Calculated properties

r²SCAN+rVV10 predicts that Ba₂In₂O₅(100) covered by SrS(100) has a minimum atom–atom distance between film and substrate of 2.29 Å.
r2SCAN predicts that the crystalline MoTaN₂/a-Al₂O₃ interface, with 2 O/nm² at the interface (remark: a learned potential made the glass) has a Φ_m of the separated electrode of 4.657 eV and an ideal work of separation with unrelaxed surfaces of 2.876 J/m2.
r²SCAN+rVV10 gives W(110)/CaF₂(110) a separation between the metal and substrate slabs of 2.29 Å.
r²SCAN+rVV10 with HSE06 band edges gives the FeCo(110)/SiC₂N₄(110) interface (remark: this method failed a lab check: a barrier's change between two metals on one substrate) a Schottky barrier Φ_n of 3.08 eV and a Schottky barrier Φ_p of 2.48 eV.
r²SCAN+rVV10 predicts that Sr₃Ti₂O₇(001) covered by SrMoO₄(001) has a work of separation W_sep of 0.84 J/m2, a minimum atom–atom distance between film and substrate of 2.48 Å and an interfacial dipole of 1.37 eV.
r²SCAN+rVV10 with dielectric-dependent hybrid r²SCAN band edges predicts that the InP(110)/Ge(110) heterointerface has a VBO (InP − Ge) of -0.93 eV. When the interface of Ge with InP is measured, the valence band offset is 0.64 eV (Ge's edge is the higher, (110) face, amorphous Ge on InP(110), photoemission).
r2SCAN gives NbGe₂/O-terminated diamond(110) a γ_int of -0.99 J/m2.
r²SCAN+rVV10 with HSE06 band edges predicts that P-3m1 SiTe2(01-11) on Pm-3m SrZrO3(100) (remark: this method failed a lab check: a barrier's change between two metals on one substrate) has a Schottky barrier Φ_n of 3.38 eV and a Schottky barrier Φ_p of 1.47 eV.
r²SCAN+rVV10 gives Te(101̄0) covered by Pt₃Te₄(0001) a minimum atom–atom distance between film and substrate of 3.31 Å and an interfacial dipole of 0.04 eV.
r²SCAN+rVV10 gives Y₃TaO₇(110) covered by CaAgAs(101̄0) a work of separation W_sep of 1.49 J/m2, a minimum atom–atom distance between film and substrate of 2.15 Å and an interfacial dipole of 0.27 eV.
r²SCAN+rVV10 gives Al(001)/ZnF₂(110) (remark: this method failed its lab check) a work of separation W_sep of 0.65 J/m2, a work of adhesion (lesser of the work of separation and twice the metal surface energy) of 0.65 J/m2 and a contact angle θ of 117 degrees.
r²SCAN with HSE06 band edges predicts that Zr₃In/AlGaN₂(101̄0) (remark: this method failed its lab check) has a Schottky barrier Φ_n of 1.46 eV and a Schottky barrier Φ_p of 2.72 eV.
r²SCAN+rVV10 gives Bi(011̄2) covered by Mo₃Si(110) a work of separation W_sep of 2.76 J/m2, a minimum atom–atom distance between film and substrate of 2.88 Å and a contact potential difference Φ(Mo₃Si) − Φ(Bi) of -0.03 eV.
r²SCAN+rVV10 with HSE06 band edges gives Ru(0001) on MgO(110) (rock salt structure) a Schottky barrier Φ_n of 3.13 eV.
HSE06+SOC predicts that Al₀.₆₂₅Ga₀.₃₇₅P/AlP (substrate: In₀.₁₂₅Al₀.₈₇₅P(001)) has a CBO (AlP − Al₀.₆₂₅Ga₀.₃₇₅P) of -0.203 eV, a VBO (Al₀.₆₂₅Ga₀.₃₇₅P − AlP) of 0.237 eV, a calculated energy gap of Al₀.₆₂₅Ga₀.₃₇₅P of 2.116 eV and a calculated energy gap of AlP of 2.150 eV.
r²SCAN+rVV10 gives Au(111)/NaCl(110) (remark: this method failed a lab check: a work of adhesion's change between two substrates) a work of separation W_sep of 0.48 J/m2, a work of adhesion (lesser of the work of separation and twice the metal surface energy) of 0.48 J/m2 and a contact angle θ of 128 degrees.